DFT results

Calculations on the molybdenum film growth reaction MoI4(g) + 2 HCHO(g) → Mo(s) + 2 CO(g) + 4 HI(g) with CCSD(T) with measured sublimation enthalpies yield an enthalpy change of the reaction at 298 K of 0.01 eV.
Calculations on the Ta-B pair (Ta on Cu's site and interstitial B) in Cu in Fm-3m (108-site supercell) with DFT (r2SCAN) (remark: not checked against measurements; the lone B has another site of nearly the same energy; only an order of magnitude, with no vibrational entropy) yield an equilibrium log₁₀[c_pair/(c_1 c_2)] in dilute solution at 100 °C (c_1 and c_2 for unpaired atoms, all concentrations per host atom) of 6.9 and an equilibrium log₁₀[c_pair/(c_1 c_2)] in dilute solution at 400 °C (c_1 and c_2 for unpaired atoms, all concentrations per host atom) of 4.2.
With rev-vdW-DF2//r2SCAN+rVV10, we obtain for the removal of one surface atom as GeF4(g) on initially bare Si0.5Ge0.5(100), with buckled dimers (p(2×2)), after adsorbing 16.3 F per nm² (1.23 nm² surface cell) (remark: not checked against measurements; a rebuilt layer, which a real surface needn't reach; an upper bound; one random arrangement of the alloy) a removal energy at the easiest site found, with any ligands taken from the surface of 4.39 eV.
With rev-vdW-DF2//r2SCAN+rVV10, we obtain for Si(OMe)4 adsorbed on α-cristobalite SiO2(101) with 4.9 single silanols per nm² (intact molecule, surface coverage 0.61 nm^-2) (remark: the same calculation in r2SCAN+rVV10 missed its lab check) an adsorption energy, negative when adsorption is favourable of -0.91 eV.
With r2SCAN on r2SCAN+rVV10 geometries, we obtain for a surface Hf atom (bonded to 3 O and 4 F, and to O of the adsorbate; 2.1 Å below the adsorbate-free surface's top heavy atom) beside intact adsorbed iPrOH on fluorinated monoclinic HfO2(-111), with 18.3 F per nm² (coverage 0.76 per nm²) (remark: the surface is metastable, as it has a lower form; a bond of the surface opens) a ground-state partial charge on Hf from Bader analysis of 2.73 e and a final-state Bader charge of Hf, including the core-hole charge of 2.90 e.
With rev-vdW-DF2, we obtain for Ir(acac)(CO)2 adsorbed on Si-terminated IrSi(011) (axes b < a < c) (acac: acetylacetonate) a max. C-O bond length (adsorbate) of 1.34 Å, an Ir–O bond distance in the adsorbate of 2.13 Å and a max. Ir-C bond length (adsorbate) of 2.01 Å.
With vdW-DF2, we obtain for MoF6 adsorbed on bare Rh(111) (coverage 1.01 per nm², intact) a shortest Mo(adsorbate)-Rh(surface) bond length of 2.37 Å.
With r2SCAN+rVV10, we obtain for rock salt Al0.75Sc0.25N with Gd on 2.08% of the cation sites (stress-free, one quasi-random Al35Sc12GdN48 cell) an average QTAIM atomic charge of Al of 2.53 e, an average QTAIM atomic charge of Sc of 1.89 e, an average QTAIM atomic charge of Gd of 1.85 e and an average QTAIM atomic charge of N of -2.35 e.
With RPBE//rev-vdW-DF2, we obtain for the reaction cyclo[C(CHCH2)CHCHCHCH]* → cyclo[C(CHCH)CHCHCHCH]* + H* on Ru(0001) (remark: not checked against measurements) a reaction energy E_rxn, non-interacting separate adsorbates of -0.09 eV.
With LAK on r2SCAN geometries, we obtain for an H atom (of a hydroxyl; nearest O at 0.974 and 2.02 Å; its O has Ga at 1.88 Å (which has 4 O), Zn at 2.09 Å (4 O), Zn at 2.39 Å (4 O)) at interstitial H (charge +1; as a hydroxyl; nearest metals Zn at 2.6 Å, Ga at 2.6 Å, Zn at 2.7 Å, In at 2.8 Å and In at 3.2 Å) in amorphous InGaZnO4 quenched at 3 K/ps (remark: such values missed their lab check, which had only other elements; a learned potential made the glass; includes a lasting rearrangement of the glass) a C_Q(²H) of 0.270 MHz and a quadrupolar asymmetry parameter η_Q of 0.02.
Calculations on chromium on a lattice site in Si (charge -1, spin 3/2, about C3v symmetry, nucleus: Cr with 4 Si at 2.43 Å, part of the defect and with the most spin) with r2SCAN on HSE06 geometries yield a local spin population from Voronoi analysis of 3.282 electrons.
Calculations on SiH3 adsorbed on Si-terminated tetragonal MoSi2(112) precovered with 12.1 O per nm² (1.24 nm² cell) with rev-vdW-DF2 (remark: the surface itself rearranges; the layer has a lower arrangement that the search missed; may include a further rebuilding of the surface) yield a q_ads (Bader) of -0.03 e, an adsorption-induced work function shift Δφ of -0.11 eV and a highest adsorbate normal-mode frequency (harmonic approximation) of 2204 cm^-1.
With RPBE//rev-vdW-DF2, we obtain for CH2/ε-TaN(10-11) (N-terminated surface) (remark: the same calculation in rev-vdW-DF2 missed its lab check) a formation energy relative to CH4(g) and H2(g) of 0.46 eV.
Calculations on Ta 2-mer on clean Ge(100) reconstructed p(2×2) with buckled dimers (lowest-energy configuration found, surface reaction allowed) with r2SCAN+rVV10 (remark: this method missed its lab check; may include a change of the surface itself; it reacts with the surface, and a lower structure may well be missing) yield an average adatom–adatom binding energy per atom of the cluster, isolated-adatom reference (positive = attractive) of 0.15 eV, an energy per metal atom referenced to the bulk phase of the metal of 1.37 eV and a mean adsorption energy per atom relative to free atoms (positive = exothermic) of 6.94 eV.
Calculations on decomposition of adsorbed CH3NC(CH3)NCH2 to adsorbed CH3CNCH3 and adsorbed CH2N on Al-terminated θ-CuAl2(001) with RPBE//rev-vdW-DF2 (remark: not checked against measurements) yield a reaction energy E_rxn, non-interacting separate adsorbates of 0.04 eV.
Calculations on the reaction O-H* + HfCl4 → O-HfCl3* + HCl (first ligand exchange) on bixbyite-structure Y2O3(111) surface hydroxylated with 3.1 bridge-bonded OH per nm² (1.94 nm² surface cell) with rev-vdW-DF2//r2SCAN+rVV10 (remark: not checked against measurements) yield an E_ads of the unreacted molecule (negative = bound) of -3.12 eV.
With CCSD(T)//PBE0-D3(BJ), we obtain for the gas-phase reaction Ga(iBu)3 → Ga(iBu)2 + iBu (remark: not checked against measurements) a ΔH_diss(298 K) of the bond of 310.0 kJ mol⁻¹.
With scalar-relativistic r2SCAN, we obtain for the Co–Au pair (neutral atoms, isolated) (for the lowest-energy unrestricted determinant found) a ⟨S²⟩ value at R = 0.35 Å of 0.00, a ⟨S²⟩ value at R = 0.4 Å of 0.00, a ⟨S²⟩ value at R = 0.45 Å of 0.00, a ⟨S²⟩ value at R = 0.5 Å of 0.07, a ⟨S²⟩ value at R = 0.6 Å of 0.00 and a ⟨S²⟩ value at R = 0.7 Å of 0.00.
With ωB97M-V//ωB97X-D3(BJ), we obtain for gaseous Mg(OEt) (name: ethoxomagnesium) a Mg 3s character of the added electron's orbital in the geometry-optimised anion of 82 %, an excess-electron MO fraction outside the free atoms' occupied AO shells (optimized anion) of 13 % and a root-mean-square (RMS) radius of the orbital occupied by the extra electron in the geometry-optimized anion of 2.3 Å.
Calculations on the reaction Co(acac)3* → Co(acac)2* + acac* on Al/Co-terminated CoAl(110) (acac: acetylacetonate) with RPBE//rev-vdW-DF2 (remark: DFT didn't follow the whole path; the reactant is unbound in this method, so this means little) yield an energy barrier for the surface reaction from the adsorbed initial state of 0.06 eV.
With r2SCAN-D4//PBE0-D3(BJ), we obtain for the gas-phase reaction PMe2(nPr) → PMe2 + nPr a ΔH_diss(298 K) of the bond of 269.1 kJ mol⁻¹.
Calculations on a vacancy of In beside a vacancy of Se in free-standing monolayer InSe with hybrid DFT (HSE06) (remark: the defect holds the carrier little better than the perfect sheet does; such values missed their lab check) yield an ε(+/2+) − E_v of -0.61 eV, an E_c − ε(+/2+) of 2.88 eV and a position of the +2/+1 defect transition level relative to E_vac of -7.05 eV.
With RPBE on rescaled r2SCAN geometries, we obtain for an isolated 2.98 nm thick (100) slab of cubic Ta in #229 (18-layer slab at 300 K, current in the [011] direction) (remark: not checked against measurements) a conductance per unit width in the ballistic limit of 49.2 G₀/nm, a Sharvin conductance per unit cross section G_Sh/A of 1.27 ×10¹⁵ S/m², a (G_bal/A)/(G_bal/A)_bulk of 0.753 and a σ/σ_bulk (same constant τ) of 0.659.
Calculations on TiO2 (anatase, 8 f.u. cell, 3 Ce in place of Ti) (one SQS supercell relaxed to zero stress, P1 symmetry) with r2SCAN+rVV10 (remark: not checked against measurements; the anatase cell is probably only metastable; the anatase cell is partly reconstructed; functionals give different forms of the anatase cell) yield a mean distance between cerium and its coordinating neighbours of 2.319 Å, an effective CN of Ce atoms of 7, a mean distance between titanium and its coordinating neighbours of 1.906 Å and an effective CN of Ti atoms of 4.9.
With ωB97M-V//r2SCAN+rVV10, we obtain for the reaction Al(OCH3)2* + F* → Al vacancy + AlF(OCH3)2(g) at a top Al atom (originally bonded to 3 O and 3 F) on fluorinated α-Al2O3 (0001) surface with an F coverage of 15.3 nm⁻² (1.37 nm² surface cell) (remark: not checked against measurements; a state may be metastable) a ΔE_des of the etch product of 5.34 eV.
Calculations on the gas-phase reaction TiCp(NEtMe)3 → TiCp(NEtMe)2 + NEtMe with a collision-limit estimate on ωB97M-V//PBE0-D3(BJ) (remark: not checked against measurements) yield a common logarithm of an upper bound on the high-pressure-limit rate constant in s⁻¹ at 200 °C of -7.3, a common logarithm of an upper bound on the high-pressure-limit rate constant in s⁻¹ at 300 °C of -2.4 and a common logarithm of an upper bound on the high-pressure-limit rate constant in s⁻¹ at 400 °C of 1.1.
Calculations on the intrinsic SF on (111) in cubic BN in #216 (in-plane biaxial strain of +2% (positive = tensile)) with LDA on r2SCAN geometries yield a −eΔφ across the fault, going toward the cation face (φ = electrostatic potential) of 0.106 eV.
Calculations on an O atom (of a hydroxyl; neighbours Ga at 2.04 Å (which has 5 O), In at 2.09 Å (6 O); H at 0.982 Å; 0.98 Å from the defect) at interstitial H (charge +1; as a hydroxyl; nearest metals In at 2.7 Å, Ga at 2.7 Å, In at 2.7 Å, Ga at 2.8 Å and In at 2.9 Å) in amorphous In-Ga mixed oxide with a molar In-to-Ga ratio of 1:1 with HSE06 ΔSCF on r2SCAN geometries (remark: a learned potential made the glass; includes a lasting rearrangement of the glass; without the cell's charged background, about 0.2 eV higher per unit of positive charge) yield a ΔBE(O 1s) relative to the O mean in the defect-free film of 0.50 eV.
Calculations on the aqueous reaction of water with the SiO2 model cluster SiF3-OSiH3 that breaks the Si–O bond (extra explicit H2O: 3, medium: pure water, path: associative, not the lowest found) with PBE0-D3(BJ)/SMD//B3LYP-D4 (remark: this method missed its lab check) yield a Gibbs free energy barrier at 25 °C (largest rise from the reactants or any preceding minimum) of 34.0 kJ mol⁻¹.
Calculations on the reaction C4H12NSi* + H2 → C4H13NSi + H* at a full inhibitor layer of bis(dimethylamino)dimethylsilane (bound by SiMe2(NMe2)2 + H* → SiC4H12N* + C2H7N; 2.0 per nm²) on OH/NH-covered β-Si3N4(0001), with 6.0 OH nm⁻² and 6.0 NH nm⁻² (in-plane cell area 1.50 nm², pressure of the gas 10 Pa) with transition-state theory on HSE06-D3(BJ)//r2SCAN+rVV10 (remark: r2SCAN+rVV10 missed its lab check on layers' densities and losses; the slab has a lower form) yield an Arrhenius activation energy for reaction from the adsorbed state (250 °C) of 2.56 eV, a log10 of the rate constant from the adsorbed state in s⁻¹ at 250 °C of -15.9, a log10(k_−1/s⁻¹) for the reverse step at 250 °C of -2.2, an E_a for desorption of the gaseous product (Arrhenius, 250 °C) of 0.51 eV, a log10 k_des (k_des in s⁻¹) for the gaseous product at 250 °C of 11.8 and a log10 of the reaction probability per surface collision at 250 °C of -27.2.
With optB88-vdW//rev-vdW-DF2, we obtain for Al(EtCp)I adsorbed on Al/Ir-terminated IrAl(110) (remark: the same calculation in rev-vdW-DF2 missed its lab check; some starts fell apart, so it may be short-lived) a formation energy referenced to solid Al and gas-phase CH4, HI and H2 of 2.69 eV.
Calculations on the gas-phase DEA reaction CoOBr + e⁻ → CoO + Br⁻ with r2SCAN-D4//ωB97X-D3(BJ) (remark: not checked against measurements) yield a thermodynamic energy threshold E_thr at 0 K of 0.37 eV.